Within rev-vdW-DF2//r2SCAN+rVV10, acetic acid adsorbed on α-cristobalite SiO2(101) with 4.9 F per nm² (coverage 0.61 per nm², intact) (remark: not checked against measurements) is found to have an electronic adsorption energy ΔE_ads, exothermic negative of -0.44 eV.
Sn(NMe2)4 adsorbed on Si(100)-(2×1), with one H on each dimer atom (coverage 0.85 per nm², intact) was studied in r2SCAN+rVV10 (remark: not checked against measurements; at best metastable, as a reacted form is lower in r2SCAN+rVV10), where its electronic adsorption energy ΔE_ads, exothermic negative equals -0.64 eV.
the CF4/m-HfO2(-111) adsorption system, fluorinated surface with 18.3 fluorine atoms/nm² (coverage 0.76 per nm², intact) was studied in r2SCAN+rVV10 (remark: not checked against measurements; the surface is metastable, as it has a lower form), where its electronic adsorption energy ΔE_ads, exothermic negative equals -0.31 eV.